Simulation summary

Within LC-ωPBE, Ba4Ta2O9 in P6_3/m (uniaxial strain ε = -2.4% along [1-100]) is found to have a calculated smallest direct gap of 10.95 eV.
orthorhombic iron disulfide ([010] axis strained by +2.4%, remaining dimensions unchanged) was studied in HSE, where its calculated smallest direct gap equals 2.904 eV.
Rb2K2MgBi2 in R-3m was studied in HSE, where its calculated smallest direct gap equals 0.849 eV.
Within HSE, In3Al3P4As2 in P3m1 (+3% biaxial strain in the (0001) plane) is found to have a calculated smallest direct gap of 1.649 eV and a direction-averaged hole mass m_h (harmonic mean) of 0.277 m_e.